{"compound": "Al diffusion along the Σ7 (111) twist grain boundary in fcc Cu", "method": "r2SCAN meta-GGA", "remark": "this method missed its lab check", "migration barrier of the pair of substitutional Al and a vacancy on Cu sites (along [3-2-1]) [eV]": 0.89, "migration barrier of the pair of substitutional Al and a vacancy on Cu sites (along [14-5]) [eV]": 0.90}